Calculated properties

[r²SCAN] NiZrTe2 (P-3m1): calculated energy gap = 0.00 eV
[r²SCAN+rVV10, against HSE06's band edges] K3BiO (P2_1/m), point defect H_i: depth of the defect's deepest level from the nearer band edge = 0.42 eV, donor level below the CBM = 0.85 eV, acceptor CTL w.r.t. VBM = 0.42 eV, formation energy of interstitial H⁺ with the Fermi level at the valence band maximum = 0.58 eV